Computed values

According to r2SCAN, W diffusion along the fcc Ir Σ3[1-10](112) STGB (remark: this method missed its lab check) has a diffusion barrier of the W_IrV_Ir pair along [1-10] of 2.07 eV and a diffusion barrier of the W_IrV_Ir pair along [11-1] of 2.21 eV.
According to r2SCAN, W diffusion along the coincidence interface of Ir(111) with Si-terminated 3C-SiC(111) (matched at 4:3 surface cells, rotated by 30°, SiC strained by 1.9% and 1.9%) (remark: this method missed its lab check; an idealized interface) has a diffusion barrier of the W_IrV_Ir pair along [-101] of 3.14 eV and a diffusion barrier of the W_IrV_Ir pair along [1-21] of 3.14 eV.